SnLaKF6 (space group P3, #143) by DFT (r2SCAN) -> average volume per atom 15.7 A^3/atom
LiCd2InTe3Se (space group Cm) by DFT (PBEsol) -> K0 34 GPa
tetraarsenic pentasulfide (space group P2_1, #4) by DD-RSH-CAM -> calculated lowest direct band-gap energy E_dir 3.034 eV
GaAlBi2 (space group I-42d) by optB88-vdW -> formation energy from the elements -0.02 eV/atom
ordered Cd0.25Mg0.75O (space group P-4m2, #115) by optB88-vdW -> calculated band gap 1.76 eV
WTiN2 (space group Pmmn, #59) by r2SCAN+rVV10 -> calculated band gap 0.00 eV
CaLa2Ni2 (space group P2/m) by OFR2 -> density of states within about 0.4 eV of the Fermi energy 0.858 states/eV per atom
Ta2Mo (space group P-3m1) by hybrid DFT (HSE06) -> elastic stiffness c33 273.5 GPa, elastic stiffness c44 67.82 GPa, polycrystalline Poisson's ratio ν (Hill average) 0.407, isotropic aggregate VP 4.427 km s⁻¹, polycrystalline transverse sound velocity 1.751 km s⁻¹, Debye temperature from elastic wave velocities 229.6 K
Hg3Cd2ZnTe6 (space group P3m1, #156) by DFT (PBEsol) -> G_Hill 14.68 GPa, isotropic Young's modulus in the Voigt–Reuss–Hill (VRH) scheme 39.50 GPa, elastic stiffness c11 65.36 GPa, elastic stiffness c12 32.50 GPa, elastic stiffness c13 28.82 GPa, elastic stiffness c33 71.95 GPa
GeSi2 (space group P3m1, #156), +1.2% uniaxial strain along [0001] by GFN1-xTB (tight binding) -> average volume per atom 22.9 A^3/atom
TiW2RuN4 (space group P-3m1) by r2SCAN-L -> average volume per atom 10.1 A^3/atom
B4PNSb2 (space group R3m) by hybrid DFT (HSE06) -> average volume per atom 13.4 A^3/atom
VCaSb2 (space group R3m, #160) by DFT (r2SCAN) (remark: without LO-TO splitting) -> highest Γ-point phonon frequency 199 cm⁻¹
K2SCl4Br2 (space group I4/m, #87) by DFT (PBEsol) -> electron effective mass 0.47 m_0
Sc2HgSe2Te2 (space group C2, #5), +1.5% biaxial strain in the (001) plane by DFT (PBEsol) -> average volume per atom 32.1 A^3/atom
ordered YAgSe1.5S0.5 (space group Cm, #8) by DFT (r2SCAN) -> average volume per atom 25.4 A^3/atom
L12 Rh3Ta, -1.2% uniaxial strain along [110] by DFT (r2SCAN) -> min. optical phonon freq. at Γ (imag. as negative) 124.7 cm⁻¹
ordered Sn2.5Si0.5N4 (space group Pm, #6) by MVS -> electron effective mass 0.21 m_0
discandium carbide (space group Pnnm, #58) by hybrid DFT (HSE06) -> calculated band gap 0.00 eV
MgSrCu2 (space group P63/mmc) by DFT (PBEsol) -> elastic stiffness c33 60.31 GPa, elastic stiffness c44 16.00 GPa, polycrystalline Poisson's ratio ν (Hill average) 0.318, isotropic aggregate VP 3.872 km s⁻¹, polycrystalline transverse sound velocity 2.002 km s⁻¹, Debye temperature from elastic wave velocities 236.9 K
HfNb5N6 (space group P-6m2) by DFT (PBEsol) -> K0 330 GPa
ZrSrSi2O7 (space group C2, #5) by DFT (PBEsol) -> min. optical phonon freq. at Γ (imag. as negative) 54.21 cm⁻¹, ε∞ (isotropic average) 3.431, orientationally averaged refractive index in the long-wavelength limit 1.852
PtNiRh4La2B2 (space group I4/mmm, #139) by DFT (PBEsol) -> calculated band gap 0.00 eV
Ni2PtRu3 (space group P3m1, #156) by vdW-DF -> magnetic moment 0.20 Bohr magnetons per atom